Computed values

compound & symmetry & theory & result \\
\hline
PtPdW & Cmcm & EAM (force field) & lowest optical phonon at the zone centre (negative if imaginary) 39.38 cm⁻¹ \\
AgLaTe2 & P-42_1m & MACE-MPA-0+D3(BJ) (machine-learned potential) & formation energy -1.0 eV/atom \\